hexagonal Ga₃Ru₂La in P6/mmm
functional: HSE06
theoretical band-gap energy: 0.00 eV

trigonal MgCa₂O₃ in P3̄m1
functional: HSE06
theoretical band-gap energy: 5.74 eV

orthorhombic VS in Pnma, ε_biax = +0.5% in the (001) plane
functional: r2SCAN
theoretical band-gap energy: 0.00 eV

rhombohedral RhPbCl₆ in R3̄m
functional: AM05
theoretical band-gap energy: 0.00 eV

cubic Cu₄PdTa in F4̄3m
functional: LDA
theoretical band-gap energy: 0.00 eV

tetragonal ZnTaTi₂ in P4/mmm
functional: r2SCAN
theoretical band-gap energy: 0.00 eV

rhombohedral KSbTe₂ in R3̄m
functional: PBEsol
theoretical band-gap energy: 0.72 eV

rhombohedral Al₅InN₄As₂ in R3
functional: GW (G0W0@r²SCAN)
theoretical band-gap energy: 1.87 eV